Calculated properties

tetragonal GaAgGeO4 in I-4, (112)-oriented surface, terminated by half a layer of O over AgGaGe, from the bulk band edges by r²SCAN => electron affinity 4.9 eV
Ca2SiSe4 in Pnma, P on Si's site, in the growth that favours it most by r2SCAN+rVV10 with HSE06 band edges => formation energy at the VBM for charge state +1 -0.45 eV, formation energy at the VBM for charge state 0 1.51 eV, formation energy at the VBM for charge state -1 3.77 eV